{"compound": "beryllium- and silicon-codoped wurtzite GaN, with 16.7% and 16.7% of cation sites occupied, respectively", "system": "stress-free, single Ga₃₂Be₈Si₈N₄₈ special quasirandom structure, collective polarization reversal through the hexagonal-BN-like intermediate", "method": "r2SCAN+rVV10", "volume per cation at the transition state [Å^3]": 20.59, "axial ratio c/a at the transition state": 1.469, "theoretical band gap Eg (at the transition state) [eV]": 2.1}
{"compound": "polar Pca2₁ HfO₂ containing K on 6.25% of cation sites together with compensating O-site vacancies on 4.69% of O sites", "system": "fully relaxed, single Hf₃₀K₂O₆₁ SQS", "method": "r2SCAN+rVV10", "remark": "the polar phase is strongly distorted", "cell volume divided by the number of cation sites [Å^3]": 33.44, "average anion off-centering along the polar direction, relative to the fluorite sites [Å]": 0.167}
{"compound": "(Si, C)-codoped AlN in the layered hexagonal structure (buckling fixed at zero, 4.17% cation and 4.17% anion substitution, respectively)", "system": "fully relaxed, single Al₄₆Si₂C₂N₄₆ SQS", "method": "r2SCAN+rVV10", "cell volume divided by the number of cation sites [Å^3]": 19.40, "ratio of lattice constants c/a": 1.265}
{"compound": "Li-Ta co-doped h-BN-like AlN (4.17% Li, 4.17% Ta of cation sites), constrained to be planar", "system": "fully relaxed, single Al₄₄Li₂Ta₂N₄₈ SQS", "method": "r2SCAN+rVV10", "cell volume divided by the number of cation sites [Å^3]": 19.73, "ratio of lattice constants c/a": 1.260}